Calculations on Mo substituting for Ru at the Σ3 (111)[1-10] symmetric tilt grain boundary in CsCl-type RuAl (1.62 solute atoms per nm²) with DFT (PBEsol) (remark: not checked against measurements) yield a minimum E_seg with respect to an equivalent bulk RuAl site (negative if bound) of -0.77 eV.